First-principles data

ordered Hf0.5Ti0.5Ag5 (I4/mmm, #139) by HISS → average DOS within approximately ±0.4 eV of the Fermi level 0.357 states/eV per atom
D019 Ti3In (P63/mmc), Ga substituting for In, 1 in 6 by r2SCAN+D3(BJ) → average DOS within approximately ±0.4 eV of the Fermi level 1.072 states/eV per atom
ordered Hf0.5Ti2.5NbN4 (I4/mmm, #139) by DFT-PBEsol → average DOS within approximately ±0.4 eV of the Fermi level 0.442 states/eV per atom
CoSeS (P2_13, #198) by DFT-PBEsol → average DOS within approximately ±0.4 eV of the Fermi level 0.725 states/eV per atom